First-principles data

MgO (Fm-3m), Cu on Mg's site, charge +1, spin 1, about Oh symmetry, nucleus: Mg with 6 O at 2.07 to 2.21 Å, 4.24 Å from the atom with the most spin, mean of 6 alike by DFT-HSE06 → quadrupole coupling eQVzz/h of ²⁵Mg 4.46 MHz, field-gradient asymmetry η 0.00, net spin on the atom (in its Voronoi cell) 0.006 electrons, net p spin on the atom (in its PAW sphere) 0.001 electrons, net d spin on the atom (in its PAW sphere) 0.001 electrons
4H-SiC, (C_Si + Mg_Si) complex, 4H polytype, charge 0, spin 1, on the hexagonal site of Si and the quasi-cubic site of Si, about C1 symmetry, nucleus: Mg with 4 C at 2.09 to 2.21 Å, part of the defect, 3.12 Å from the atom with the most spin by DD-PBE0 on HSE06 geometries (remark: the ground state is unsure) → quadrupole coupling eQVzz/h of ²⁵Mg -9.38 MHz, net spin on the atom (in its Voronoi cell) 0.051 electrons